| Formula | Case | Theory | Remark | Mean internuclear distance r of the bonds taking part in the stretch [angstrom] | Cartesian force constant of the bonded pair projected onto the bond axis [eV/Å²] | Share of the assigned vibration in the band [%] |
|---|---|---|---|---|---|---|
| amorphous SiO2 surface model (OH coverage = 4.1 nm⁻²) | band of the Si-O stretch of O bonded to Hf and Si (mixed with the Si-O stretch of OH bonded to Si; the higher in wavenumber of 2 such; one mode per cell) at the reacting site after the step O-H* + (O)2Hf(C5H5)(NMe2)* → (O)3Hf(C5H5)* + HNMe2 (earlier: HfCp(NMe2)3 binds at O-H and loses NMe2 as HNMe2, then the grafted group loses NMe2 as HNMe2 to another O-H), supercell cross-section 1.5 nm² | r²SCAN+rVV10 | one small patch, and a learned potential made the glass; the product may have lower forms | 1.617 | 25.4 | 51 |